DFT results

Compound & Space group & System & Functional & Result \\
\hline
monoclinic Pb₄SnS₄Se & C2/m, #12 & neutral H interstitial, 30-site supercell & DFT-LDA & computed gap between filled and empty levels 0.000 eV \\
Co2Pt & C2/m & (100) surface, 11.6 Å film & DFT (PBEsol) & density of states within about 0.2 eV of the Fermi level 1.153 states/eV per atom; spin polarisation near the Fermi level -68.02 %; largest spin moment on one atom 2.006 μB \\